DFT results

Calculations on tetragonal CeCoNSi in P4/nmm, tetragonal with DFT (r2SCAN) yield an average volume per atom of 14.2 Å³ per atom.

With DFT (r2SCAN), we obtain for HfRuGe in P-62m an average volume per atom of 16.2 Å³ per atom.